According to RPBE, the aluminum adatom on the calcium-terminated (001) face of Al<sub>4</sub>Ca in the I4/mmm structure (ideal bulk truncation, energetically most favorable termination) (remark: not checked against measurements; uses lower magnetic states in which it wasn't relaxed; this ideal face wouldn't be stable in equilibrium) has an E<sub>f</sub>^eff at 300 °C (relative to stoichiometric bulk) of 0.88 eV.

According to PBEsol, the Zr adatom on Al-terminated L12 Al3Zr(110) (ideal bulk truncation, energetically most favorable termination) (remark: not checked against measurements) has an E<sub>f</sub>^eff at 300 °C (relative to stoichiometric bulk) of 1.07 eV.

At the PBEsol level, Al_Pd–V_Pd defect complex in trigonal Pd<sub>2</sub>Al<sub>3</sub> (space group P-3m1, no. 164) (remark: the same calculation in r2SCAN missed its lab check on diffusion in compounds) shows an effective defect formation energy in the stoichiometric compound at 300 °C of 1.28 eV.

At the PBEsol level, Ru vacancy in RuAl (space group Pm-3m) (remark: the same calculation in r2SCAN missed its lab check on diffusion in compounds; uses lower magnetic states in which it wasn't relaxed) shows an effective defect formation energy in the stoichiometric compound at 300 °C of 1.58 eV.

According to RPBE, a missing calcium atom in cubic Al<sub>2</sub>Ca (space group Fd-3m, no. 227) (remark: the same calculation in r2SCAN missed its lab check on diffusion in compounds) has an effective defect formation energy in the stoichiometric compound at 300 °C of 1.35 eV.

According to RPBE, W vacancy in Al5W (space group P6322) (remark: the same calculation in r2SCAN missed its lab check on diffusion in compounds) has an effective defect formation energy in the stoichiometric compound at 300 °C of 1.82 eV.

At the r2SCAN level, the Si vacancy on Si-terminated fluorite NiSi2(311) (ideal cut, lowest-energy termination) (remark: not checked against measurements; which defect holds an off-stoichiometry is unsure; a lower form of the defect may exist; this ideal face wouldn't be stable in equilibrium) shows an E<sub>f</sub>^eff at 300 °C (relative to stoichiometric bulk) of 0.05 eV.

According to PBEsol, Pd-Al divacancy in PdAl (space group P213) (remark: the same calculation in r2SCAN missed its lab check on diffusion in compounds) has an effective defect formation energy in the stoichiometric compound at 300 °C of 3.38 eV.

According to r2SCAN, the gold adatom on the aluminum-terminated (001) face of AuAl in the P21/m structure (ideally cut from the bulk at the most stable terminating plane, unit-cell β of 92°) (remark: not checked against measurements; its lowest form is Al vacancy plus Al adatom plus Au adatom; this ideal face wouldn't be stable in equilibrium) has an E<sub>f</sub>^eff at 300 °C (relative to stoichiometric bulk) of 0.33 eV.

At the RPBE level, V_Ca-V_Si divacancy in rhombohedral calcium disilicide (space group R-3m, no. 166) (remark: the same calculation in r2SCAN missed its lab check on diffusion in compounds) shows an effective defect formation energy in the stoichiometric compound at 300 °C of 1.80 eV.

According to RPBE, the Y adatom on Al/Y-terminated C15 Al2Y(110) (ideal bulk truncation, energetically most favorable termination) (remark: not checked against measurements; its lowest form is Y on Al's site plus Al adatom; uses lower magnetic states in which it wasn't relaxed; this ideal face wouldn't be stable in equilibrium) has an E<sub>f</sub>^eff at 300 °C (relative to stoichiometric bulk) of 0.35 eV.

At the r2SCAN level, V_Co-V_Si divacancy in cubic cobalt monosilicide (space group P2<sub>1</sub>3, no. 198) (remark: this method missed its lab check on diffusion in compounds; uses lower magnetic states in which it wasn't relaxed) shows an effective defect formation energy in the stoichiometric compound at 300 °C of 2.40 eV.